Q: What does HISS give for DB_As (back bonds to 2 Ga + 1 Al) near the Al2O3/GaAs interface on the As-terminated (001) face of GaAs (1.0 Å into the GaAs from interface 2, the lower As-terminated (001) face of GaAs against Al2O3, total charge 0, reaction: As-H → bare As + H on a nearby anion) (remark: one path at one site in one model; not checked against measurements)?
A: The energy of the initial state relative to the neutral passivated site alone is 0.01 eV, the energy of the transition state relative to the neutral passivated site alone is 2.06 eV and the energy of the final state relative to the neutral passivated site alone is 1.38 eV.